| Compound | Space group | Method | Remark | Result |
|---|---|---|---|---|
| tetragonal CuNa$_{2}$SbS$_{4}$ | No. 121 | r2SCAN+SOC | - | ΔH$_{f}$ -0.67 eV atom⁻¹ |
| TiGaAl | P4/nmm | DFT-PBEsol | - | average volume per atom 15.8 Å^3/atom |
| rhombohedral Zn$_{2}$CdMgTe$_{4}$ | No. 160 | r2SCAN-L | - | average volume per atom 31.6 Å^3/atom |
| monoclinic B$_{3}$PAsSb | No. 8 | HLE17 | - | calculated electronic band gap 1.28 eV |
| monoclinic Mg$_{2}$Sr$_{3}$BaSb$_{3}$As | No. 8 | DFT-HSE06 | - | harmonic mean of the directional hole effective masses 0.661 m_0; polycrystalline shear modulus in the Voigt-Reuss-Hill approximation 21.02 GPa; polycrystalline Young's modulus (Hill) 52.62 GPa; Γ-point frequency of the computational cell's topmost phonon branch 246.0 cm⁻¹; energy of mixing ΔE$_{mix}$ (reference states: BaSr$_{3}$Mg$_{2}$Sb$_{4}$ and BaSr$_{3}$Mg$_{2}$As$_{4}$, both in space group Cm) 4.651 meV per atom; Voigt-Reuss-Hill Poisson ratio ν$_{VRH}$ 0.251 |
| tetragonal ZnBeS$_{2}$ | No. 122 | DFT-PBEsol | without LO-TO splitting | highest phonon wavenumber at q = 0 (without LO–TO splitting) 572 cm⁻¹ |
| tetragonal Fr$_{5}$HCl$_{4}$ | No. 87 | DFT-r2SCAN | - | calculated electronic band gap 3.16 eV |
| Zn4SiGe3N8 | P1 | DFT-PBEsol | - | electron effective mass 0.22 m_0 |